Simulation summary

Calculations on O2(ads) on clean Ni(100) (coverage 1.04 per nm², intact) with r2SCAN+rVV10 (remark: at best metastable, as a reacted form is lower in r2SCAN+rVV10) yield a net Bader charge on the adsorbate of -0.92 e, a work function change on adsorption of 0.59 eV and a magnitude of the adsorbate's Hirshfeld spin moment of 0.57 μB. Calculations on 2L GaSe in the parallel AbbA BccB structure (at +4% biaxial strain, sites lettered from the bottom, anions in capitals) with optB86b-vdW (remark: not checked against measurements) yield a valence band maximum relative to the vacuum above of -5.539 eV and a conduction band minimum relative to the vacuum above of -4.870 eV.